Q: What does HSE06+SOC give for Cu2MgSiTe3S (space group Cm)?
A: The undoped conductivity over relaxation time (best conducting, 900 K) is 0.00034 ×10¹⁸ per Ω m s, the undoped conductivity over relaxation time (second, 900 K) is 0.00019 ×10¹⁸ per Ω m s and the undoped conductivity over relaxation time (third, 900 K) is 0.00017 ×10¹⁸ per Ω m s.

Q: What does HSE06+SOC give for orthorhombic PdSe2?
A: The undoped conductivity over relaxation time (a, 300 K) is 4.5e-05 ×10¹⁸ per Ω m s, the undoped conductivity over relaxation time (a, 600 K) is 0.029 ×10¹⁸ per Ω m s, the undoped conductivity over relaxation time (a, 900 K) is 0.30 ×10¹⁸ per Ω m s, the undoped conductivity over relaxation time (b, 300 K) is 5.8e-05 ×10¹⁸ per Ω m s, the undoped conductivity over relaxation time (b, 600 K) is 0.037 ×10¹⁸ per Ω m s and the undoped conductivity over relaxation time (b, 900 K) is 0.40 ×10¹⁸ per Ω m s.

Q: What does r2SCAN+SOC give for HfCuGe (space group I4/mmm) (remark: The undoped crystal's own electrons and holes change the coefficient by 10 μV/K or more up to 10²¹ per cm³ at 300 K, up to 10²¹ at 600 K and up to 10²¹ at 900 K, and the second set's often at heavier doping and lower temperature too. Those values hang on the overlap, and on giving electrons and holes the same relaxation time. HSE06 gives these bands no gap)?
A: The undoped conductivity over relaxation time (a, 300 K) is 420 ×10¹⁸ per Ω m s, the undoped conductivity over relaxation time (a, 600 K) is 420 ×10¹⁸ per Ω m s, the undoped conductivity over relaxation time (a, 900 K) is 420 ×10¹⁸ per Ω m s, the undoped conductivity over relaxation time (c, 300 K) is 300 ×10¹⁸ per Ω m s, the undoped conductivity over relaxation time (c, 600 K) is 300 ×10¹⁸ per Ω m s and the undoped conductivity over relaxation time (c, 900 K) is 300 ×10¹⁸ per Ω m s.

Task: estimate the HSE06+SOC result for Zn3In2Te6 (space group R3).
Answer: undoped conductivity over relaxation time (900 K) 0.0017 ×10¹⁸ per Ω m s